First-principles data

According to DFT (r2SCAN), GaCu12Ge3 [P4/mmm, no. 123] has a unscreened plasma energy of free electrons of 7.61 eV, a least unscreened plasma energy over polarisations of 6.96 eV, a lowest plasmon of 16.92 eV, a plasmonic quality −ε1/ε2 at 633 nm of 2.9, a sunlight absorbed by an opaque piece of 21 % and a daylight through a 10 nm film of 45 %.
According to DFT (r2SCAN), ordered Hf0.5Zr0.5Au3 [C2/m, no. 12] has a unscreened plasma energy of free electrons of 5.26 eV, a least unscreened plasma energy over polarisations of 4.50 eV, a lowest plasmon of 11.90 eV, a plasmonic quality −ε1/ε2 at 633 nm of 0.19, a sunlight absorbed by an opaque piece of 41 % and a daylight through a 10 nm film of 36 %.
At the DFT (r2SCAN) level, Sn4AgPd3La2 [P-4m2, no. 115] shows a unscreened plasma energy of free electrons of 4.82 eV, a least unscreened plasma energy over polarisations of 4.18 eV, a lowest plasmon of 12.22 eV, a plasmonic quality −ε1/ε2 at 633 nm of 0.25, a sunlight absorbed by an opaque piece of 43 % and a daylight through a 10 nm film of 37 %.
At the DFT (r2SCAN) level, Ga2CuPtLa [P4/nmm, no. 129] shows a unscreened plasma energy of free electrons of 4.67 eV, a least unscreened plasma energy over polarisations of 3.29 eV, a lowest plasmon of 13.50 eV, a plasmonic quality −ε1/ε2 at 633 nm of 0.57, a sunlight absorbed by an opaque piece of 36 % and a daylight through a 10 nm film of 33 %.
According to DFT (r2SCAN), RuFe3 [P4/mmm, no. 123] has a unscreened plasma energy of free electrons of 4.72 eV, a least unscreened plasma energy over polarisations of 4.33 eV, a lowest plasmon of 14.70 eV, a sunlight absorbed by an opaque piece of 38 %, a daylight through a 10 nm film of 18 % and a width of hyperbolic range of 0.00 eV.
At the DFT (r2SCAN) level, Al7ZnCa2 [P4mm, no. 99] shows a unscreened plasma energy of free electrons of 4.25 eV, a least unscreened plasma energy over polarisations of 2.17 eV, a lowest plasmon of 13.50 eV, a sunlight absorbed by an opaque piece of 39 %, a daylight through a 10 nm film of 12 % and a width of hyperbolic range of 0.00 eV.
According to DFT (r2SCAN), Zr6AlSn [P4/mmm] has a unscreened plasma energy of free electrons of 3.08 eV, a least unscreened plasma energy over polarisations of 2.93 eV, a lowest plasmon of 15.99 eV, a plasmonic quality −ε1/ε2 at 633 nm of 0.06, a sunlight absorbed by an opaque piece of 38 % and a daylight through a 10 nm film of 21 %.
According to DFT (r2SCAN), La2AsO2 [I4/mmm, no. 139] has a unscreened plasma energy of free electrons of 3.65 eV, a least unscreened plasma energy over polarisations of 0.17 eV, a lowest plasmon of 1.92 eV, a width of clear window above plasmon of 1.22 eV, a sunlight absorbed by an opaque piece of 57 % and a daylight through a 10 nm film of 95 %.
According to DFT (r2SCAN), La2Cu2Sn3 [Cmcm] has a unscreened plasma energy of free electrons of 2.31 eV, a least unscreened plasma energy over polarisations of 1.53 eV, a lowest plasmon of 13.16 eV, a sunlight absorbed by an opaque piece of 47 %, a daylight through a 10 nm film of 23 % and a width of hyperbolic range of 0.00 eV.
At the r²SCAN+rVV10 level, Y4As2TeSe [P2/m, no. 10] shows a unscreened plasma energy of free electrons of 4.15 eV, a least unscreened plasma energy over polarisations of 3.56 eV, a lowest plasmon of 1.65 eV, a width of clear window above plasmon of 0.30 eV, a sunlight absorbed by an opaque piece of 58 % and a daylight through a 10 nm film of 67 %.
At the DFT (r2SCAN) level, SnInSc6 [P4/mmm, no. 123] shows a unscreened plasma energy of free electrons of 2.76 eV, a least unscreened plasma energy over polarisations of 2.61 eV, a lowest plasmon of 13.60 eV, a plasmonic quality −ε1/ε2 at 633 nm of 0.14, a sunlight absorbed by an opaque piece of 47 % and a daylight through a 10 nm film of 34 %.
According to DFT (r2SCAN), Ni6Ge2H [Fm-3m, no. 225] has a unscreened plasma energy of free electrons of 3.49 eV, a lowest plasmon of 18.79 eV, a plasmonic quality −ε1/ε2 at 633 nm of 0.66, a sunlight absorbed by an opaque piece of 36 %, a daylight through a 10 nm film of 24 % and a mean interband ε2 from 800 to 2500 nm of 43.
According to DFT (r2SCAN), Ga4Zn4Ca3 [Immm, no. 71] has a unscreened plasma energy of free electrons of 5.12 eV, a least unscreened plasma energy over polarisations of 3.69 eV, a lowest plasmon of 12.74 eV, a plasmonic quality −ε1/ε2 at 633 nm of 0.47, a sunlight absorbed by an opaque piece of 35 % and a daylight through a 10 nm film of 36 %.
At the DFT (r2SCAN) level, In9Pd2Sr3 [Immm, no. 71] shows a unscreened plasma energy of free electrons of 3.41 eV, a least unscreened plasma energy over polarisations of 3.13 eV, a lowest plasmon of 11.38 eV, a plasmonic quality −ε1/ε2 at 633 nm of 0.22, a sunlight absorbed by an opaque piece of 38 % and a daylight through a 10 nm film of 23 %.
At the DFT (r2SCAN) level, Ag5MgLa4 [P4/mmm, no. 123] shows a unscreened plasma energy of free electrons of 4.24 eV, a least unscreened plasma energy over polarisations of 3.61 eV, a lowest plasmon of 10.36 eV, a plasmonic quality −ε1/ε2 at 633 nm of 0.49, a sunlight absorbed by an opaque piece of 37 % and a daylight through a 10 nm film of 33 %.
According to DFT (r2SCAN), Sr2Au3GaAl4 [P-4m2] has a unscreened plasma energy of free electrons of 5.18 eV, a least unscreened plasma energy over polarisations of 3.45 eV, a lowest plasmon of 12.38 eV, a plasmonic quality −ε1/ε2 at 633 nm of 0.85, a sunlight absorbed by an opaque piece of 33 % and a daylight through a 10 nm film of 31 %.
According to DFT (r2SCAN), SnTh3C [Cmcm, no. 63] has a unscreened plasma energy of free electrons of 3.08 eV, a least unscreened plasma energy over polarisations of 2.23 eV, a lowest plasmon of 14.40 eV, a plasmonic quality −ε1/ε2 at 633 nm of 0.13, a sunlight absorbed by an opaque piece of 41 % and a daylight through a 10 nm film of 25 %.
At the DFT (r2SCAN) level, La2Ru3Al [P63/mmc] shows a unscreened plasma energy of free electrons of 3.46 eV, a least unscreened plasma energy over polarisations of 3.10 eV, a lowest plasmon of 12.82 eV, a plasmonic quality −ε1/ε2 at 633 nm of 0.06, a sunlight absorbed by an opaque piece of 36 % and a daylight through a 10 nm film of 17 %.
At the DFT (r2SCAN) level, In4PdIrY2 [Amm2, no. 38] shows a unscreened plasma energy of free electrons of 3.92 eV, a least unscreened plasma energy over polarisations of 3.54 eV, a lowest plasmon of 12.66 eV, a plasmonic quality −ε1/ε2 at 633 nm of 0.05, a sunlight absorbed by an opaque piece of 44 % and a daylight through a 10 nm film of 28 %.
At the DFT (r2SCAN) level, BaLaAg2 [P4/mmm] shows a unscreened plasma energy of free electrons of 4.08 eV, a least unscreened plasma energy over polarisations of 3.70 eV, a lowest plasmon of 9.53 eV, a plasmonic quality −ε1/ε2 at 633 nm of 0.01, a sunlight absorbed by an opaque piece of 45 % and a daylight through a 10 nm film of 41 %.
At the DFT (r2SCAN) level, InPd12Sc3 [P4/mmm, no. 123] shows a unscreened plasma energy of free electrons of 4.01 eV, a least unscreened plasma energy over polarisations of 3.39 eV, a lowest plasmon of 8.96 eV, a sunlight absorbed by an opaque piece of 43 %, a daylight through a 10 nm film of 12 % and a width of hyperbolic range of 0.00 eV.
At the DFT (r2SCAN) level, CoSn4 [Fdd2] shows a unscreened plasma energy of free electrons of 3.67 eV, a least unscreened plasma energy over polarisations of 3.13 eV, a lowest plasmon of 13.86 eV, a plasmonic quality −ε1/ε2 at 633 nm of 0.10, a sunlight absorbed by an opaque piece of 34 % and a daylight through a 10 nm film of 11 %.
According to DFT (r2SCAN), Pd3Mn2 [I4/mmm, no. 139] has a unscreened plasma energy of free electrons of 4.00 eV, a lowest plasmon of 8.65 eV, a sunlight absorbed by an opaque piece of 40 %, a daylight through a 10 nm film of 15 % and a mean interband ε2 from 800 to 2500 nm of 31.
At the r²SCAN+rVV10 level, La3Sb2Se [Immm, no. 71] shows a unscreened plasma energy of free electrons of 3.42 eV, a least unscreened plasma energy over polarisations of 3.34 eV, a lowest plasmon of 1.05 eV, a width of clear window above plasmon of 0.31 eV, a sunlight absorbed by an opaque piece of 64 % and a daylight through a 10 nm film of 45 %.
According to DFT (r2SCAN), Ni2Sc5 [Ibam, no. 72] has a unscreened plasma energy of free electrons of 1.88 eV, a least unscreened plasma energy over polarisations of 1.56 eV, a lowest plasmon of 12.92 eV, a sunlight absorbed by an opaque piece of 48 %, a daylight through a 10 nm film of 27 % and a width of hyperbolic range of 0.00 eV.
At the DFT (r2SCAN) level, Ti5P2 [C2/c] shows a unscreened plasma energy of free electrons of 2.06 eV, a least unscreened plasma energy over polarisations of 2.00 eV, a lowest plasmon of 19.05 eV, a plasmonic quality −ε1/ε2 at 633 nm of 0.03, a sunlight absorbed by an opaque piece of 42 % and a daylight through a 10 nm film of 22 %.
At the DFT (r2SCAN) level, Ta2Ga5 [P4/mbm] shows a unscreened plasma energy of free electrons of 3.45 eV, a least unscreened plasma energy over polarisations of 3.36 eV, a lowest plasmon of 16.48 eV, a sunlight absorbed by an opaque piece of 43 %, a daylight through a 10 nm film of 21 % and a width of hyperbolic range of 0.00 eV.
At the DFT (r2SCAN) level, PtTi3C [Imma, no. 74] shows a unscreened plasma energy of free electrons of 2.69 eV, a least unscreened plasma energy over polarisations of 2.41 eV, a lowest plasmon of 11.28 eV, a sunlight absorbed by an opaque piece of 48 %, a daylight through a 10 nm film of 27 % and a width of hyperbolic range of 0.00 eV.
At the DFT (r2SCAN) level, PdIr2Ti3 [P4/mmm, no. 123] shows a unscreened plasma energy of free electrons of 4.20 eV, a least unscreened plasma energy over polarisations of 3.05 eV, a lowest plasmon of 11.62 eV, a sunlight absorbed by an opaque piece of 42 %, a daylight through a 10 nm film of 19 % and a width of hyperbolic range of 0.00 eV.
At the r²SCAN+rVV10 level, CuNb2Te4 [P3m1] shows a unscreened plasma energy of free electrons of 2.15 eV, a least unscreened plasma energy over polarisations of 0.86 eV, a lowest plasmon of 0.64 eV, a width of clear window above plasmon of 0.57 eV, a sunlight absorbed by an opaque piece of 61 % and a daylight through a 10 nm film of 29 %.
At the DFT (r2SCAN) level, Mn2NbTi [Fm-3m, no. 225] shows a unscreened plasma energy of free electrons of 5.49 eV, a lowest plasmon of 10.61 eV, a sunlight absorbed by an opaque piece of 42 %, a daylight through a 10 nm film of 12 % and a mean interband ε2 from 800 to 2500 nm of 21.
At the DFT (r2SCAN) level, Sc2Pt3In2 [C2/m] shows a unscreened plasma energy of free electrons of 3.52 eV, a least unscreened plasma energy over polarisations of 2.24 eV, a lowest plasmon of 12.20 eV, a sunlight absorbed by an opaque piece of 44 %, a daylight through a 10 nm film of 24 % and a width of hyperbolic range of 0.16 eV.